DFT results

Hf3Zr2S6Se4 in P3m1, Sc substituting for Zr (next to 6 S), 1 in 6 by SCAN+rVV10 (remark: doubtful: it includes the strain energy of another functional's geometry) → substitution energy E<sub>sub</sub> 0.68 eV
BaAg2SiSe2Te2 in Fmm2 by SCAN → effective mass of electrons 0.16 m0
Pt<sub>3</sub>Pd<sub>3</sub>S<sub>11</sub>Cl in P1, far configuration by mBEEF (remark: doubtful: it includes the strain energy of another functional's geometry) → energy of the pair relative to the two isolated defects 0.120 eV
Ag<sub>2</sub>CuVTe<sub>4</sub> in P-42m, neutral vacant copper site (Va<sub>Cu</sub>), 32-atom supercell, elemental reference states by SevenNet-0 (machine-learned potential) → ΔE<sub>f</sub> 0.52 eV
wurtzite MgSe in P63mc, Ir substituting for Mg, 1 in 36 by r²SCAN → a-axis length 4.218 angstrom, c-axis length 6.814 angstrom, average distance from the dopant site to its 4 nearest neighbors 2.521 angstrom, volumetric strain based on volume per atom -0.212 %
Ni<sub>3</sub>GeSi<sub>2</sub>, (001) slab, ~8 Å thick ({101} of the parent tetragonal lattice), outermost Ni replaced by Pt by LDA → work function 5.25 eV
Ca5Sn2Sb in I4/mcm, neutral O interstitial, 32-atom cell by HISS → electronic DOS in a window of about ±0.4 eV centered on the Fermi energy 0.185 states/eV per atom
Ir2PrGe2 in P4/nmm by PBEsol+SOC → electronic DOS in a window of about ±0.2 eV centered on the Fermi energy 1.630 states/eV per atom, maximum spin magnetic moment on a single atom 1.810 Bohr magnetons, largest single-atom μ<sub>orb</sub> (magnitude) 1.671 Bohr magnetons
IrRh<sub>2</sub>In<sub>4</sub> (10-11) surface in R-3m, thickness t = 7.7 Å by optB88-vdW → electronic DOS in a window of about ±0.2 eV centered on the Fermi energy 0.649 states/eV per atom
Na5InS4 in P21/m, neutral S interstitial, 40-atom cell by HSE06 → theoretical largest energy gap near the Fermi level 2.771 eV, theoretical HOMO-LUMO gap 2.771 eV
Al<sub>5</sub>BN<sub>3</sub>As<sub>3</sub> in P3m1, substitutional phosphorus on the nitrogen site (PN) (site 1 of 3), 1 in every 12 substituted by r²SCAN → a-axis length 3.459 angstrom, c-axis length 17.46 angstrom, average distance from the dopant site to its 4 nearest neighbors 2.308 angstrom, volumetric strain based on volume per atom 2.949 %
Al<sub>2</sub>B<sub>4</sub>N<sub>5</sub>P in R3 by PET-MAD-S 1.6+D3(BJ) (machine-learned potential) → ΔE<sub>f</sub> -0.89 eV atom⁻¹